Calculated properties

| Compound | Symmetry | Case | Theory | Remark | Result |
|---|---|---|---|---|---|
| CoGa5Pd4 | No. 123 | in the unit cell of CoPd4Al5 | r2SCAN | - | density of states within about 0.2 eV of the Fermi level 0.350 states/eV per atom; spin polarisation near the Fermi level -2.19 %; largest spin moment on one atom 0.983 μB |
| Pb4SSe2SnTe2 | No. 12 | - | PBEsol | - | volume 29.5 Å³/atom |
| SSnSr3 | No. 221 | - | optB88-vdW | doubtful: the gap is so narrow that the bands may be crossed or inverted | computed smallest direct gap 0.050 eV |
| Al6CrTa | No. 123 | - | r2SCAN | doubtful | elastic constant C44 109.7 GPa; orbital moment of the most magnetic element 0.012 μB; Poisson's ratio (Hill average) 0.166; longitudinal speed of sound in a polycrystal 6.942 km/s; transverse speed of sound in a polycrystal 4.393 km/s; elastic Debye temperature 582.0 K |